Computed values

[PBEsol] monoclinic FeTaO₂Se₂ [P2/m], +1.5% uniaxial strain along [001], other dimensions held: total magnetic moment per atom = 0.00 μB/atom
[HSE06@PBE] monoclinic CdZn₃S₃Se [Pm], +1% biaxial strain in the (001) plane: computed direct band gap = 2.673 eV